Simulation summary

m-zirconium oxide, scandium replacing zirconium adjacent to chlorine replacing oxygen, charge +1, spin 1/2, on the O site with 3 Zr at a mean 2.09 Å, about C1 symmetry, nucleus: Zr with 6 O at 2.03 to 2.28 Å and 1 Cl at 2.54 Å, 4.92 Å from the atom with the most spin by r2SCAN on HSE06 geometries (remark: this charge is never the stable one; the isotropic part is numerically unsure by about 3 MHz; the isotropic part lacks core polarization; in a test radical the isotropic part was over 25% off the all-electron value) -> isotropic ⁹¹Zr HFCC -9.54 MHz
quartz (silicon dioxide) (P3₂21), zirconium replacing silicon adjacent to zirconium replacing silicon, charge -1, spin 1/2, about C1 symmetry, nucleus: Zr with 4 O at 1.97 to 1.99 Å, part of the defect and with the most spin by PBEsol on HSE06 geometries (remark: hardly checked against measurements for such a metal; a lower, rearranged state exists; much of the isotropic part may be the PAW potential's error; the isotropic part is numerically unsure by about 3 MHz; the orbital term is left out, and may be large; the isotropic part lacks core polarization) -> isotropic ⁹¹Zr HFCC -198 MHz
ZrSiO4 (I41/amd), La on Zr's site next to a vacancy of O, charge +2, spin 1/2, about C1 symmetry, nucleus: Zr with 8 O at 2.05 to 2.31 Å, 2.12 Å from the atom with the most spin by DD-PBE0 on HSE06 geometries (remark: the defect's images may have set the spin's place; the isotropic part is numerically unsure by about 3 MHz; the isotropic part lacks core polarization) -> isotropic ⁹¹Zr HFCC 10.9 MHz
beta-gallia, zirconium replacing gallium adjacent to calcium replacing gallium, charge +1, spin 1/2, on the Ga site with 6 O at a mean 2.00 Å and the Ga site with 6 O at a mean 2.00 Å, about C1 symmetry, nucleus: Zr with 6 O at 1.96 to 2.18 Å, part of the defect, 5.15 Å from the atom with the most spin by HSE06 (remark: the isotropic part is numerically unsure by about 3 MHz; the isotropic part lacks core polarization) -> isotropic ⁹¹Zr HFCC 0.03 MHz
sapphire (aluminium oxide), zirconium replacing aluminum adjacent to zirconium replacing aluminum, charge +1, spin 1/2, about D3 symmetry, nucleus: Zr with 6 O at 2.02 to 2.16 Å, part of the defect and with the most spin, mean of 2 alike by r2SCAN on HSE06 geometries (remark: hardly checked against measurements for such a metal; much of the isotropic part may be the PAW potential's error; the isotropic part is numerically unsure by about 3 MHz; the orbital term is left out, and may be large; the isotropic part lacks core polarization; in a test radical the isotropic part was over 25% off the all-electron value) -> isotropic ⁹¹Zr HFCC 18.1 MHz
monoclinic HfO2 (P21/c), Si on Hf's site next to Zr on Hf's site, charge +1, spin 1/2, about C1 symmetry, nucleus: Zr with 7 O at 2.01 to 2.52 Å, part of the defect, 4.1 Å from the atom with the most spin by DD-PBE0 on HSE06 geometries (remark: the isotropic part is numerically unsure by about 3 MHz; the isotropic part lacks core polarization) -> isotropic ⁹¹Zr HFCC 0.12 MHz
aluminum nitride (AlN), nitrogen interstitial adjacent to zirconium replacing aluminum, charge +1, spin 1/2, about C1 symmetry, nucleus: Zr with 6 N at 2.03 to 2.66 Å, part of the defect, 2.06 Å from the atom with the most spin by HSE06 (remark: the isotropic part is numerically unsure by about 3 MHz; the isotropic part lacks core polarization) -> isotropic ⁹¹Zr HFCC 9.25 MHz
HZO (HfZrO₄) (Pc), yttrium replacing hafnium, polar orthorhombic phase, Hf and Zr in alternate (001) planes, charge 0, spin 1/2, about C1 symmetry, nucleus: Zr with 7 O at 2.05 to 2.23 Å, 3.16 Å from the atom with the most spin by PBEsol on HSE06 geometries (remark: a lower, rearranged state exists; the defect's images may have set the spin's place; the isotropic part is numerically unsure by about 3 MHz; the isotropic part lacks core polarization) -> isotropic ⁹¹Zr HFCC 3.16 MHz